DFT results

surface reaction SiF3N(CH3)2_ads → N(CH3)2_ads + SiF3_ads on tetragonal MoSi2(112), Si termination by harmonic transition-state theory on rev-vdW-DF2 (remark: this method missed its lab check on barriers) => log10 kf(200 °C) in s⁻¹ 5.4, log10 kf(300 °C) in s⁻¹ 6.5, log10 kf(400 °C) in s⁻¹ 7.3, lg(k_rev/s⁻¹) at 300 °C, site-normalised, unit coverages -0.3, log10 of the reactive sticking coefficient at 300 °C -4.8
SiO2/Si3N4 interface, Si atom (bonded to 1 O at 1.57 Å and 3 N at 1.67 to 1.89 Å; 2.5 Å from the defect's centre; 0.4 Å into the amorphous Si3N4 from the interface) at an O vacancy (charge +2; 1.4 Å into the amorphous SiO2 from the interface) in a stack by PBEsol ΔSCF on HSE06 geometries (remark: atoms' shifts narrowly missed their lab check; one small model of the interface; the frozen core made Si's shifts 12% too large in test molecules) => ΔBE (Si 2p, same atom, with defect minus without) 1.21 eV, initial-state contribution to the Si 2p core-level shift relative to the same atom without the defect 1.37 eV, final-state component of the Si 2p CLS vs. the same atom in the defect-free cell -0.16 eV